Computed values

lone iridium adatom at a close-packed Ir(100) step | r2SCAN+rVV10 | minimum Ir distance at the step's foot: 2.53 Å | Bader partial charge at the base of the step: -0.05 e | Hirshfeld spin moment, absolute value, at the step's foot: 0.00 Bohr magnetons